Computed values

* Na2Sr5Cl12 (C2/m): DFT-HSE06 theoretical E<sub>g</sub> (direct) 6.10 eV, theoretical electronic band gap E<sub>g</sub> with SOC included 6.07 eV
* ZnVNb<sub>6</sub> (I4/mmm): DFT-r2SCAN ρλ along the worst axis 20.2 ×10⁻¹⁶ Ω m²
* NiCo4S8 (F-43m): DFT-r2SCAN shortest Ni–S distance 2.16 Å, shortest Co–S distance 2.20 Å
* InSrK<sub>2</sub>As<sub>2</sub> (Pmc2<sub>1</sub>): r2SCAN+rVV10 visible light transmission (VLT) through a 10 nm film 49 %, energy width ΔE of the hyperbolic window 0.50 eV, avg. Im ε<sub>inter</sub> for λ from 800 to 2500 nm 3.5